Relaxed structures from a DFT study of these cases:
- an O vacancy with added 2 H near the interface of Al2SiO5 on GaN(0001)
- an O vacancy near the interface of Al2SiO5 on GaN(0001)

They can include metastable forms and reference structures, such as a clean host or a free molecule. Learned potentials proposed many of the starting structures, and made any amorphous part.

A periodic cell (Al30Ga75H6N75O75Si15, charge +3, net moment 1 μB), relaxed in r2SCAN:
276
Lattice="11.4785 0 0 -0.4415 11.47 0 0.5053 -0.5656 23.5528" pbc="T T T"
N 3.595 0.931 0.046
N 0.995 10.14 0.039
N 0.472 1.669 0.07
N 2.722 3.96 0.087
N 8.081 5.556 0.089
N 10.286 7.849 0.059
N 7.243 8.604 0.054
N 9.384 10.876 0.08
Ga 8.465 0.728 0.501
Ga 5.388 1.467 0.548
Ga 7.62 3.749 0.625
Ga 1.432 5.293 0.649
Ga 9.885 6.017 0.634
Ga 6.703 6.83 0.65
Ga 3.64 7.538 0.562
Ga 5.858 9.831 0.586
Ga 2.81 10.561 0.615
Ga 2.246 2.196 0.709
Ga 10.686 2.999 0.661
Ga 4.487 4.553 0.667
Ga 0.59 8.332 0.665
Ga 8.945 9.085 0.735
Ga -0.329 11.381 0.728
N 8.48 0.69 2.485
N 5.409 1.443 2.507
N 5.859 9.879 2.546
N 2.302 2.193 2.632
N 10.694 2.977 2.605
N 7.615 3.742 2.561
N 4.517 4.503 2.604
N 1.439 5.289 2.598
N 9.836 6.039 2.587
N 6.733 6.806 2.602
N 3.63 7.558 2.552
N 0.572 8.329 2.599
N 2.765 10.617 2.572
N -0.337 11.376 2.645
N 8.958 9.097 2.651
Ga 6.732 0.183 3.191
Ga 3.651 0.922 3.216
Ga 8.925 2.459 3.203
Ga 5.845 3.226 3.195
Ga 2.753 3.993 3.23
Ga 11.151 4.764 3.231
Ga 8.062 5.531 3.215
Ga 4.96 6.295 3.209
Ga 1.894 7.06 3.246
Ga 10.287 7.815 3.248
Ga 7.17 8.591 3.223
Ga 4.089 9.339 3.191
Ga 1.01 10.111 3.248
Ga 9.36 10.896 3.234
Ga 0.535 1.697 3.262
N 6.737 0.179 5.154
N 3.648 0.926 5.174
N 0.547 1.69 5.212
N 8.936 2.456 5.157
N 5.85 3.225 5.152
N 2.758 3.985 5.187
N 11.155 4.755 5.184
N 8.065 5.518 5.17
N 4.965 6.284 5.165
N 1.886 7.057 5.197
N 10.286 7.821 5.199
N 7.174 8.585 5.18
N 4.087 9.344 5.16
N 1 10.114 5.199
N 9.376 10.886 5.185
Ga 11.585 -0.099 5.836
Ga 8.499 0.684 5.815
Ga 5.408 1.449 5.795
Ga 2.321 2.198 5.815
Ga 10.697 2.971 5.803
Ga 7.615 3.73 5.788
Ga 4.53 4.502 5.793
Ga 1.443 5.269 5.807
Ga 9.831 6.033 5.801
Ga 6.728 6.791 5.787
Ga 3.66 7.561 5.805
Ga 0.573 8.335 5.838
Ga 8.945 9.095 5.802
Ga 5.847 9.862 5.794
Ga 2.768 10.613 5.82
N 7.619 3.721 7.75
N 6.726 6.777 7.748
N 11.58 -0.112 7.812
N 8.514 0.681 7.775
N 5.401 1.456 7.753
N 2.316 2.189 7.788
N 10.7 2.969 7.764
N 4.53 4.498 7.762
N 1.45 5.271 7.767
N 9.84 6.031 7.76
N 3.67 7.55 7.766
N 0.594 8.345 7.807
N 8.956 9.083 7.764
N 5.847 9.86 7.758
N 2.763 10.606 7.794
Ga 6.734 0.188 8.349
Ga 8.062 5.507 8.345
Ga 7.181 8.565 8.344
Ga 3.654 0.914 8.402
Ga 0.53 1.685 8.382
Ga 8.94 2.468 8.411
Ga 5.857 3.235 8.391
Ga 2.767 3.986 8.371
Ga 11.164 4.749 8.358
Ga 4.971 6.269 8.402
Ga 1.916 7.05 8.391
Ga 10.298 7.82 8.376
Ga 4.087 9.325 8.405
Ga 9.362 10.855 8.435
Ga 1.009 10.13 8.472
N 6.721 0.209 10.292
N 2.75 3.979 10.348
N 11.182 4.746 10.33
N 8.079 5.517 10.297
N 10.353 7.806 10.335
N 7.17 8.546 10.286
N 3.648 0.905 10.384
N 0.507 1.679 10.351
N 8.951 2.473 10.397
N 5.845 3.242 10.364
N 4.973 6.239 10.416
N 1.955 7.042 10.364
N 4.091 9.296 10.378
N 9.318 10.834 10.434
N 1.008 10.158 10.518
Ga 9.844 6.029 10.828
Ga 5.878 9.863 10.831
Ga 5.411 1.453 10.925
Ga 2.284 2.181 10.855
Ga 1.457 5.274 10.915
Ga 6.763 6.772 10.884
Ga 11.503 -0.074 11.029
Ga 8.447 0.699 10.978
Ga 10.709 2.987 10.965
Ga 4.503 4.459 10.998
Ga 3.696 7.534 11.05
Ga 0.63 8.314 10.953
Ga 8.93 8.998 11.014
Ga 7.616 3.761 11.078
Ga 2.843 10.594 11.114
H 8.924 8.549 12.482
O 6.034 10.174 12.595
O 2.192 2.079 12.731
O 9.786 5.717 12.713
O 5.356 1.652 12.838
O 1.244 5.501 12.836
O 6.828 6.602 12.796
O 1.177 8.188 12.787
O 11.084 0.415 12.872
O 8.265 0.926 12.89
O 11.092 3.192 12.889
O 4.113 4.124 12.887
O 3.403 10.442 12.882
O 3.803 7.145 13.056
Al 11.186 4.872 13.409
Al 0.588 1.801 13.508
Al 3.785 2.216 13.564
Al 8.321 6.096 13.642
Al 6.77 1.229 13.799
Al 2.137 6.747 13.768
Al 9.576 0.119 13.852
Al 5.466 7.095 13.879
O 8.143 10.045 14.046
Si 6.504 9.9 14.06
Si 0.619 8.901 14.157
O 10.584 9.284 14.241
Si 4.146 4.701 14.419
Si 2.957 10.809 14.366
O 1.452 10.224 14.463
O 3.458 0.9 14.661
O 5.938 8.551 14.696
H 7.957 3.717 14.797
O 5.429 5.58 14.814
O 8.697 7.21 14.836
O 6.469 -0.215 14.942
O 8.484 4.61 14.863
O 7.079 2.522 14.972
Al 9.084 8.839 14.963
O 3.994 3.226 15.109
O 2.86 5.528 15.053
O 1.031 7.558 15.071
O 0.753 1.724 15.186
O 11.063 5.242 15.182
O 9.637 0.782 15.408
O 3.649 10.287 15.83
Si 9.696 4.776 15.998
H 6.301 4.701 16.263
Al 11.499 6.756 16.449
Si 6.635 2.425 16.53
O 8.886 9.572 16.466
Al 5.619 -0.371 16.613
Al 1.047 0.799 16.552
O 5.293 1.517 16.669
Al 3.513 2.426 16.716
O 10.018 3.337 16.689
O 0.757 10.562 16.833
O 1.752 3.52 16.914
Al 2.723 5.087 16.938
Al 9.49 1.339 16.988
O 6.514 4.043 16.967
O 9.675 6.049 17.005
O 2.668 0.974 17.291
O 7.782 1.701 17.419
O 1.412 6.202 17.393
O 11.098 8.166 17.381
Al 2.665 10.637 17.389
Al 11.653 3.241 17.58
O 3.989 3.941 17.632
O 3.852 6.636 17.636
O 6.54 10.226 17.634
O 6.684 6.688 17.67
O 11.276 1.408 17.822
Si 8.163 9.814 17.83
Si 0.352 9.439 17.949
O 1.993 9.066 18.177
O 4.225 10.858 18.187
O 9.295 -0.152 18.311
Al 8.382 6.736 18.252
Al 2.381 7.337 18.441
Si 5.296 6.928 18.463
Al 5.456 4.149 18.581
O 8.348 8.477 18.728
O 11.216 4.143 18.979
O 6.103 2.71 19.123
O 5.02 8.36 19.141
Al 5.455 10.106 19.193
O 11.183 10.229 19.16
Al 10.732 0.208 19.28
O 8.74 5.303 19.283
Al 7.476 1.753 19.385
O 9.113 2.554 19.436
O 5.318 5.63 19.518
Si 9.731 4.103 19.63
O 7.096 0.077 19.956
O 2.08 6.945 20.037
O 10.675 0.948 20.914
O 5.343 10.014 21.057
O 10.165 3.821 21.238
O 1.712 -0.373 21.284
O 7.575 2.063 21.298
O 1.45 2.572 21.313
O 2.363 4.723 21.318
O 9.395 7.297 21.276
O 6.35 7.502 21.332
O 8.035 9.836 21.328
O 4.697 2.62 21.379
O 6.633 4.458 21.425
O 0.235 8.644 21.434
O 2.923 9.057 21.353
Al 9.407 2.177 21.526
Al 5.648 5.895 21.524
O 0.315 6.023 21.477
Si 2.414 6.356 21.501
O 4.047 6.711 21.507
Si 6.748 10.778 21.477
Al 0.491 4.231 21.634
Al 4.591 8.463 21.595
Al 7.933 8.123 21.715
Al 0.835 1.005 21.771
Si 6.245 2.959 21.805
Al 3.101 3.199 21.791
Si 1.511 9.598 21.816
Si 10.88 7.313 21.856
H 4.061 0.354 22.578
H 8.563 5.002 22.621
H 9.9 10.227 22.614
N 7.18 -0.331 23.242
N 9.45 1.947 23.418
N 2.322 6.52 23.383
N 6.329 2.711 23.543
N 11.697 4.168 23.537
N 5.483 5.717 23.536
N 4.632 8.748 23.521

A periodic cell (Al30Ga75H6N75O75Si15, charge +2), relaxed in r2SCAN:
276
Lattice="11.4785 0 0 -0.4415 11.47 0 0.5053 -0.5656 23.5528" pbc="T T T"
N 3.602 0.936 0.035
N 7.252 8.611 0.042
N 1.005 10.146 0.041
N 0.474 1.675 0.058
N 2.744 3.957 0.057
N 8.092 5.563 0.081
N 10.297 7.854 0.062
N 9.391 10.883 0.074
Ga 8.473 0.736 0.495
Ga 5.392 1.469 0.548
Ga 10.687 3.004 0.65
Ga 7.633 3.758 0.622
Ga 1.447 5.293 0.641
Ga 9.898 6.022 0.636
Ga 6.715 6.84 0.649
Ga 3.648 7.546 0.559
Ga 5.865 9.832 0.583
Ga 2.82 10.565 0.617
Ga 2.249 2.202 0.7
Ga 4.49 4.567 0.676
Ga 0.601 8.337 0.67
Ga 8.951 9.092 0.733
Ga -0.322 11.389 0.728
N 8.483 0.703 2.475
N 5.412 1.455 2.501
N 3.636 7.568 2.545
N 5.864 9.891 2.539
N 2.306 2.205 2.622
N 10.695 2.986 2.591
N 7.618 3.752 2.551
N 4.521 4.513 2.602
N 1.448 5.295 2.587
N 9.843 6.048 2.582
N 6.738 6.817 2.596
N 0.579 8.339 2.598
N 8.963 9.109 2.646
N 2.771 10.628 2.569
N -0.332 11.388 2.642
Ga 6.737 0.195 3.194
Ga 3.654 0.934 3.221
Ga 8.928 2.47 3.208
Ga 5.851 3.237 3.202
Ga 2.758 4.002 3.239
Ga 11.157 4.771 3.232
Ga 8.067 5.541 3.218
Ga 4.965 6.307 3.216
Ga 1.9 7.067 3.248
Ga 7.175 8.602 3.228
Ga 4.095 9.35 3.197
Ga 9.362 10.909 3.239
Ga 0.537 1.71 3.265
Ga 10.292 7.826 3.251
Ga 1.014 10.123 3.253
N 5.853 3.239 5.149
N 6.738 0.195 5.15
N 3.65 0.943 5.173
N 0.547 1.707 5.209
N 8.936 2.472 5.153
N 2.761 3.999 5.187
N 11.158 4.766 5.177
N 8.066 5.531 5.163
N 4.966 6.297 5.163
N 1.888 7.069 5.192
N 10.287 7.835 5.194
N 7.174 8.6 5.177
N 4.089 9.359 5.159
N 1.002 10.129 5.198
N 9.374 10.905 5.183
Ga 11.585 -0.081 5.843
Ga 8.497 0.706 5.831
Ga 5.412 1.468 5.813
Ga 2.321 2.214 5.827
Ga 10.692 2.986 5.82
Ga 7.617 3.745 5.809
Ga 4.535 4.513 5.811
Ga 1.443 5.282 5.817
Ga 9.831 6.045 5.809
Ga 6.731 6.803 5.797
Ga 3.661 7.575 5.814
Ga 0.574 8.348 5.844
Ga 8.946 9.11 5.808
Ga 5.848 9.88 5.805
Ga 2.77 10.63 5.83
N 6.724 6.794 7.742
N 11.578 -0.091 7.81
N 8.505 0.71 7.783
N 5.404 1.478 7.762
N 2.313 2.207 7.791
N 10.689 2.986 7.771
N 7.617 3.742 7.751
N 4.533 4.511 7.768
N 1.449 5.288 7.768
N 9.839 6.046 7.751
N 3.666 7.569 7.766
N 0.593 8.361 7.804
N 8.956 9.103 7.759
N 5.844 9.881 7.762
N 2.761 10.629 7.797
Ga 7.181 8.579 8.35
Ga 6.731 0.208 8.377
Ga 3.659 0.939 8.418
Ga 0.523 1.708 8.396
Ga 5.872 3.258 8.447
Ga 2.768 4.004 8.386
Ga 11.158 4.767 8.373
Ga 8.06 5.521 8.384
Ga 4.971 6.286 8.413
Ga 1.913 7.066 8.404
Ga 10.294 7.83 8.382
Ga 4.082 9.343 8.416
Ga 9.353 10.882 8.438
Ga 8.923 2.502 8.473
Ga 1.005 10.147 8.478
N 6.713 0.224 10.325
N 11.177 4.765 10.331
N 8.077 5.55 10.297
N 10.353 7.823 10.329
N 7.169 8.572 10.278
N 3.65 0.931 10.394
N 0.505 1.7 10.358
N 8.931 2.509 10.436
N 5.852 3.263 10.393
N 2.742 4 10.356
N 4.962 6.262 10.408
N 1.947 7.062 10.374
N 4.078 9.317 10.383
N 9.308 10.867 10.418
N 1.001 10.175 10.514
Ga 5.876 9.874 10.837
Ga 2.279 2.202 10.867
Ga 1.445 5.291 10.928
Ga 9.824 6.044 10.852
Ga 6.765 6.787 10.893
Ga 11.491 -0.056 11.017
Ga 8.443 0.746 10.997
Ga 5.418 1.494 10.954
Ga 10.685 3.009 10.977
Ga 4.514 4.472 10.995
Ga 0.617 8.331 10.961
Ga 8.93 9.025 10.996
Ga 3.693 7.549 11.06
Ga 2.833 10.624 11.111
Ga 7.607 3.84 11.426
H 8.992 8.665 12.475
O 5.943 10.039 12.62
O 2.183 2.057 12.745
O 9.814 5.737 12.718
O 1.241 5.508 12.846
O 6.784 6.67 12.775
O 1.141 8.206 12.806
O 11.069 0.387 12.869
O 8.238 0.869 12.933
O 5.349 1.643 12.894
O 11.107 3.191 12.895
O 4.085 4.124 12.88
O 3.349 10.548 12.895
O 3.781 7.169 13.068
Al 11.176 4.876 13.422
Al 0.563 1.783 13.507
Al 3.772 2.224 13.574
Al 8.219 5.829 13.598
Al 9.568 0.023 13.848
Al 2.12 6.761 13.774
Al 6.77 1.245 13.86
Al 5.468 7.125 13.881
Si 6.458 9.868 14.081
O 8.093 9.985 14.055
Si 0.575 8.901 14.182
O 10.532 9.251 14.303
Si 4.149 4.713 14.402
Si 2.9 10.851 14.386
O 1.402 10.241 14.47
O 3.399 0.946 14.734
O 8.589 7.086 14.715
O 5.428 5.591 14.794
O 5.881 8.555 14.787
O 6.448 -0.227 14.947
H 7.665 3.271 14.937
O 8.481 4.503 14.884
Al 8.996 8.696 14.905
O 4.009 3.243 15.107
O 2.857 5.526 15.05
O 1.014 7.562 15.095
O 0.712 1.67 15.188
O 7.048 2.469 15.163
O 11.081 5.212 15.206
O 9.648 0.676 15.407
O 3.612 10.296 15.826
Si 9.654 4.745 15.953
H 6.326 4.711 16.162
Al 1.018 0.74 16.547
Al 11.477 6.711 16.458
O 8.807 9.369 16.451
Al 5.607 -0.399 16.6
Al 3.483 2.351 16.645
O 5.261 1.467 16.667
O 10.014 3.306 16.697
O 1.73 3.473 16.847
O 0.727 10.505 16.844
Al 9.522 1.326 16.941
Si 6.567 2.437 16.857
O 6.467 4.126 16.944
Al 2.693 5.027 16.892
O 9.67 6.029 16.985
O 2.627 0.932 17.314
O 1.419 6.159 17.385
Al 2.653 10.611 17.399
O 7.844 1.611 17.456
Al 11.642 3.215 17.539
O 11.112 8.098 17.463
O 3.932 3.878 17.638
O 3.873 6.619 17.633
O 6.538 10.195 17.649
O 6.691 6.71 17.693
O 11.265 1.374 17.819
Si 8.163 9.745 17.82
Si 0.362 9.391 17.98
Al 8.404 6.728 18.228
O 2.011 9.034 18.176
O 4.221 10.828 18.187
O 9.335 -0.247 18.279
Al 2.384 7.297 18.417
Al 5.4 4.191 18.524
Si 5.299 6.932 18.467
O 6.18 2.67 18.741
O 8.352 8.45 18.785
O 11.246 4.12 18.958
O 5.006 8.345 19.179
Al 5.459 10.085 19.183
O 11.23 10.204 19.198
Al 10.741 0.162 19.264
O 8.765 5.298 19.277
Al 7.52 1.73 19.369
O 9.13 2.558 19.469
O 5.312 5.618 19.521
Si 9.767 4.109 19.614
O 7.11 0.086 19.962
O 2.091 6.944 20.026
O 10.685 0.939 20.894
O 5.35 10.021 21.05
O 7.545 2.104 21.245
O 10.197 3.833 21.227
O 1.739 -0.365 21.291
O 1.473 2.571 21.3
O 4.739 2.689 21.267
O 2.371 4.728 21.309
O 9.41 7.288 21.285
O 6.358 7.505 21.33
O 8.044 9.84 21.329
O 6.657 4.478 21.401
O 0.243 8.65 21.442
O 2.928 9.052 21.352
Al 9.419 2.191 21.487
Al 5.653 5.904 21.525
O 0.34 6.034 21.481
Si 2.415 6.363 21.493
O 4.051 6.711 21.505
Si 6.755 10.776 21.475
Al 0.512 4.235 21.63
Al 4.599 8.463 21.575
Al 7.946 8.123 21.698
Al 0.843 1.007 21.756
Si 6.258 2.995 21.824
Al 3.124 3.207 21.759
Si 1.522 9.603 21.819
Si 10.893 7.317 21.862
H 4.061 0.341 22.567
H 8.58 5.016 22.613
H 9.909 10.234 22.608
N 7.186 -0.319 23.233
N 9.446 1.955 23.385
N 2.332 6.524 23.379
N 6.328 2.721 23.537
N 11.71 4.172 23.53
N 5.494 5.721 23.529
N 4.641 8.754 23.508

A periodic cell (Al30Ga75H6N75O75Si15, charge +2), relaxed in r2SCAN:
276
Lattice="11.4785 0 0 -0.4415 11.47 0 0.5053 -0.5656 23.5528" pbc="T T T"
N 3.588 0.913 0.039
N 0.988 10.122 0.04
N 0.471 1.646 0.063
N 2.705 3.945 0.085
N 8.078 5.539 0.08
N 10.274 7.825 0.061
N 7.231 8.602 0.053
N 9.376 10.859 0.092
Ga 8.451 0.696 0.542
Ga 5.383 1.486 0.511
Ga 7.572 3.734 0.587
Ga 4.515 4.503 0.59
Ga 1.417 5.272 0.639
Ga 9.875 5.993 0.63
Ga 6.702 6.819 0.644
Ga 3.64 7.518 0.572
Ga 5.843 9.823 0.59
Ga 2.807 10.547 0.612
Ga 2.247 2.18 0.707
Ga 10.7 2.981 0.688
Ga 0.574 8.318 0.66
Ga 8.937 9.066 0.737
Ga -0.334 11.365 0.735
N 8.47 0.688 2.511
N 5.402 1.452 2.49
N 7.6 3.746 2.541
N 5.85 9.888 2.549
N 2.296 2.193 2.631
N 10.695 2.978 2.622
N 4.519 4.499 2.559
N 1.43 5.292 2.588
N 9.83 6.038 2.585
N 6.728 6.814 2.597
N 3.623 7.56 2.554
N 0.564 8.333 2.595
N 2.76 10.622 2.57
N 8.95 9.102 2.654
N -0.344 11.38 2.651
Ga 6.714 0.195 3.201
Ga 3.652 0.93 3.217
Ga 8.912 2.471 3.203
Ga 5.837 3.232 3.19
Ga 2.759 4 3.21
Ga 11.147 4.769 3.238
Ga 8.051 5.533 3.208
Ga 4.955 6.288 3.195
Ga 1.886 7.063 3.243
Ga 10.277 7.818 3.248
Ga 7.16 8.599 3.226
Ga 4.082 9.345 3.196
Ga 1.006 10.117 3.25
Ga 0.533 1.701 3.276
Ga 9.353 10.9 3.25
N 5.845 3.247 5.148
N 6.725 0.207 5.167
N 3.645 0.952 5.182
N 0.541 1.715 5.223
N 8.928 2.484 5.158
N 2.757 4.007 5.173
N 11.152 4.775 5.186
N 8.056 5.545 5.166
N 4.96 6.305 5.157
N 1.879 7.079 5.191
N 10.275 7.848 5.198
N 7.161 8.615 5.181
N 4.082 9.371 5.16
N 0.997 10.141 5.2
N 9.366 10.915 5.199
Ga 11.58 -0.072 5.846
Ga 8.488 0.719 5.831
Ga 5.403 1.483 5.82
Ga 2.316 2.228 5.823
Ga 10.685 2.996 5.819
Ga 7.606 3.759 5.798
Ga 4.527 4.523 5.797
Ga 1.443 5.29 5.806
Ga 9.825 6.055 5.799
Ga 6.722 6.822 5.796
Ga 3.654 7.588 5.805
Ga 0.567 8.361 5.833
Ga 8.93 9.121 5.811
Ga 5.838 9.891 5.81
Ga 2.765 10.637 5.832
N 9.844 6.069 7.747
N 11.575 -0.064 7.818
N 8.5 0.74 7.794
N 5.397 1.511 7.785
N 2.303 2.234 7.798
N 10.686 3.01 7.78
N 7.615 3.773 7.75
N 4.529 4.532 7.758
N 1.453 5.306 7.761
N 6.722 6.839 7.757
N 3.661 7.605 7.758
N 0.586 8.391 7.792
N 8.936 9.134 7.771
N 5.838 9.912 7.775
N 2.762 10.645 7.806
Ga 6.725 0.235 8.382
Ga 3.64 0.959 8.413
Ga 0.518 1.732 8.404
Ga 5.871 3.302 8.442
Ga 2.771 4.031 8.389
Ga 11.168 4.792 8.365
Ga 8.063 5.557 8.359
Ga 4.954 6.313 8.395
Ga 1.908 7.093 8.389
Ga 10.287 7.864 8.354
Ga 7.165 8.628 8.385
Ga 4.088 9.367 8.444
Ga 9.353 10.911 8.437
Ga 8.921 2.534 8.46
Ga 1.001 10.171 8.474
N 6.713 0.281 10.338
N 11.195 4.8 10.339
N 8.093 5.605 10.278
N 1.933 7.102 10.335
N 10.337 7.875 10.294
N 3.623 0.959 10.392
N 0.489 1.736 10.387
N 8.93 2.561 10.442
N 5.882 3.333 10.413
N 2.757 4.033 10.366
N 4.946 6.297 10.358
N 7.15 8.655 10.356
N 4.101 9.357 10.424
N 9.313 10.911 10.424
N 0.992 10.214 10.512
Ga 9.857 6.102 10.804
Ga 6.723 6.832 10.834
Ga 5.383 1.556 10.894
Ga 2.27 2.245 10.88
Ga 1.472 5.343 10.933
Ga 0.607 8.362 10.931
Ga 5.857 9.963 10.941
Ga 11.49 -0.026 11.043
Ga 8.46 0.785 10.989
Ga 10.69 3.058 10.988
Ga 4.517 4.539 11.028
Ga 8.947 9.069 11.004
Ga 3.679 7.566 11.109
Ga 2.82 10.64 11.123
Ga 7.641 3.889 11.325
H 9.125 8.742 12.492
O 9.903 5.859 12.717
O 6.818 6.573 12.661
O 5.26 1.641 12.814
O 2.139 2.129 12.76
O 1.007 8.19 12.753
O 6.007 10.517 12.764
O 11.048 0.399 12.938
O 8.268 0.946 12.934
O 4.141 4.122 12.909
O 1.295 5.485 12.875
O 3.692 7.129 12.91
O 3.312 10.442 12.913
O 11.046 3.242 12.965
Al 8.237 5.618 13.286
Al 11.224 4.944 13.44
Al 0.543 1.823 13.541
Al 6.615 0.903 13.618
Al 3.736 2.252 13.59
Al 2.265 6.705 13.766
Al 9.53 0.125 13.924
O 8.158 9.964 14.076
Si 0.594 8.818 14.173
Si 6.513 9.915 14.164
Al 6.323 6.968 14.316
H 8.814 3.481 14.447
Si 4.269 4.718 14.432
O 1.283 10.249 14.431
Si 2.826 10.813 14.382
H 6.766 3.227 14.505
O 8.128 6.955 14.628
O 10.55 8.748 14.555
O 3.369 0.91 14.669
O 8.722 4.404 14.743
O 5.898 8.58 14.725
O 5.627 5.456 14.802
O 6.89 2.345 14.903
Al 8.901 8.518 14.938
O 6.487 -0.246 15.086
O 4.052 3.224 15.13
O 3.006 5.539 15.102
O 1.312 7.595 15.076
O 0.685 1.697 15.224
O 11.104 5.388 15.246
O 9.576 0.746 15.506
O 3.551 10.285 15.835
Si 9.732 4.799 16.033
Al 0.273 6.799 16.344
O 8.613 9.224 16.448
Al 0.99 0.715 16.552
Si 6.55 2.361 16.57
O 5.205 1.45 16.749
Al 3.476 2.395 16.732
O 10.112 3.353 16.658
Al 5.119 11.055 16.681
O 1.81 3.491 16.877
O 9.384 6.056 16.92
O 0.714 10.479 16.856
Al 2.831 5.048 16.975
Al 9.437 1.316 17.109
O 6.558 3.845 17.094
O 2.605 0.924 17.297
O 7.649 1.491 17.402
O 1.484 6.145 17.415
O 11.12 8.049 17.37
Al 2.605 10.595 17.412
Al 11.711 3.181 17.548
O 4.01 3.848 17.736
O 3.865 6.574 17.7
O 6.644 6.727 17.694
O 6.47 10.124 17.71
O 11.27 1.331 17.838
Si 8.088 9.67 17.856
Si 0.332 9.338 17.968
O 1.975 9.001 18.2
O 4.159 10.787 18.227
O 9.293 -0.301 18.271
Al 8.329 6.659 18.285
Si 5.287 6.878 18.532
Al 2.403 7.287 18.499
Al 5.569 4.078 18.564
O 8.331 8.401 18.833
O 11.264 4.079 18.954
O 9.157 2.463 19.108
O 4.935 8.296 19.238
Al 5.397 10.049 19.238
O 11.149 10.116 19.177
Al 10.709 0.105 19.282
O 8.773 5.216 19.283
Al 7.534 1.691 19.37
Si 9.751 3.983 19.543
O 5.371 5.56 19.543
O 6.216 2.804 19.564
O 7.042 0.06 19.961
O 2.035 6.913 20.089
O 10.658 0.869 20.915
O 5.331 9.996 21.09
O 10.149 3.655 21.153
O 1.7 -0.422 21.266
O 7.733 2.012 21.259
O 1.426 2.537 21.298
O 2.316 4.702 21.33
O 9.361 7.302 21.284
O 6.343 7.493 21.34
O 8.03 9.85 21.325
O 4.638 2.622 21.384
O 11.652 5.941 21.442
O 0.236 8.587 21.446
O 2.921 9.016 21.362
Si 6.265 2.936 21.523
O 6.715 4.474 21.477
Al 5.682 5.864 21.534
Si 2.45 6.324 21.525
O 4.065 6.66 21.497
Si 6.736 10.777 21.487
Al 0.45 4.19 21.603
Al 4.596 8.423 21.586
Al 9.462 2.073 21.657
Al 7.918 8.135 21.71
Al 0.84 0.963 21.763
Al 3.063 3.181 21.791
Si 1.504 9.554 21.818
Si 10.845 7.269 21.85
H 4.045 0.345 22.571
H 8.535 4.99 22.611
H 9.883 10.22 22.626
N 7.174 -0.347 23.251
N 6.336 2.675 23.399
N 2.31 6.503 23.372
N 9.464 1.911 23.498
N 11.679 4.139 23.522
N 5.481 5.705 23.535
N 4.623 8.724 23.52
